First-principles data

compound	system	method	remark	result
bare (111)-oriented iridium surface	surface Ir atom (bonded to 12 Ir; 2.2 Å below the surface's top heavy atom; one of 16 alike)	PBEsol ΔSCF on r²SCAN+rVV10 geometries	-	core-level Ir 4f7/2 binding energy (from the Fermi level, calibrated to one measured line) 60.96 eV; core-level Ir 4f7/2 binding-energy shift (relative to the substrate's own line) 0.15 eV
the gas-phase ion-pair formation e⁻ + EtCpH → C5H5⁻ (SMILES [C]1=CC=CC1) + C2H5⁺ + e⁻	parent molecule: 1-ethylcyclopentadiene	PBE0-D3(BJ)//ωB97X-D3(BJ)	not checked against measurements	thermochemical threshold energy at 0 K 11.52 eV